{"formula": "dimer-reconstructed (100) face of Si0.5Ge0.5 with OH bound to each dimer's silicon atom and H to its germanium partner, alternating sides along the row", "case": "etch step (*Ge)(*GeH)(*Si)Si(OH) + HBr(g) → (*Ge)(*Si)SiBr(OH) + *GeH2 (HBr breaking the Si-Ge dimer bond), silicon atom with starting bonds of 1.66 Å to oxygen, 2.36 Å to silicon and 2.40 and 2.46 Å to germanium, losing the 2.46 Å bond, 1.22 nm² simulation cell", "xc": "r2SCAN+rVV10", "remark": "one random arrangement of the alloy", "equilibrium length of the product's new Si-Br bond [Å]": 2.25, "equilibrium length of the product's new Ge-H bond [Å]": 1.53}